TiTaRuAl5 [P4/mmm, No. 123] by PBEsol+DMFT → calculated bandgap energy 0.00 eV